Computed values

## WSi2 (tungsten disilicide) (I4/mmm), vacancy-mediated Co diffusion, on Si's site, paired with a vacancy of Si
r2SCAN results
q_Bader(Co) at the transition state: -0.07 e
μ(Co) at the transition state: 1.75 μ_B
defect relaxation volume in the saddle-point configuration: 1.0 Å³
nearest cobalt-silicon distance at the transition state: 2.30 Å
nearest cobalt-tungsten distance at the transition state: 2.54 Å